Calculated properties

GeSe2 (I4/mcm), in the PbSe2 lattice | HSE06 | softest optical mode frequency at q = 0 (negative if unstable) -136.1 cm^-1
CuInGa4Te8 (P-42m) | PET-OMAD-S (machine-learned potential) | softest optical mode frequency at q = 0 (negative if unstable) 40.55 cm^-1 | average lattice thermal conductivity at 300 K 2.701 W/mK | lattice thermal conductivity perpendicular to the c axis at 300 K 3.065 W/mK | κ_L along the c axis at 300 K 1.972 W/mK | direction-averaged lattice contribution to the thermal conductivity at 300 K with every element isotopically pure 2.736 W/mK
rock-salt PbTe (Fm-3m), +2.4% uniaxial strain along [111] | r2SCAN | softest optical mode frequency at q = 0 (negative if unstable) -27.20 cm^-1
Pt-Ni-Pd compound Pt8NiPd (P4/m), under biaxial strain of +1.6% in the (001) plane, other dimensions fixed | r2SCAN (remark: doubtful: the run may have ended in a false, metastable or unconverged electronic or spin state) | softest optical mode frequency at q = 0 (negative if unstable) -213.9 cm^-1
cesium rubidium sulfide CsRbS (P42/mmc) | r2SCAN | softest optical mode frequency at q = 0 (negative if unstable) 43.00 cm^-1 | average lattice thermal conductivity at 300 K 1.072 W/mK | lattice thermal conductivity perpendicular to the c axis at 300 K 1.098 W/mK | κ_L along the c axis at 300 K 1.021 W/mK | direction-averaged lattice contribution to the thermal conductivity at 300 K with every element isotopically pure 1.073 W/mK
La-Ru-Pt compound La2Ru3Pt (R-3m) | PBEsol | softest optical mode frequency at q = 0 (negative if unstable) 82.93 cm^-1
Sr2RuGa (R3m), -0.75% biaxial strain in the (0001) plane | HSE06 | softest optical mode frequency at q = 0 (negative if unstable) 70.87 cm^-1
Cd3MgS3Te (R3m) | LC-ωPBE | softest optical mode frequency at q = 0 (negative if unstable) 53.87 cm^-1
Mn-Fe-Ni compound MnFe2Ni (I4/mmm), under biaxial strain of +2% in the (001) plane, other dimensions fixed | PET-OMat-S (machine-learned potential) | softest optical mode frequency at q = 0 (negative if unstable) 184.5 cm^-1
P2OS2 (Cmc21) | HSE06+D3(BJ) | softest optical mode frequency at q = 0 (negative if unstable) 46.87 cm^-1
cesium potassium yttrium chloride Cs2KYCl6 (Fm-3m) | PBEsol | softest optical mode frequency at q = 0 (negative if unstable) -45.87 cm^-1 | average high-frequency dielectric constant 2.664 | static refractive index n(0) averaged over directions 1.632 | extraordinary minus ordinary refractive index 0.000
BN (F-43m), [001] axis strained uniaxially by +2.4% | HSE06 | softest optical mode frequency at q = 0 (negative if unstable) 1048 cm^-1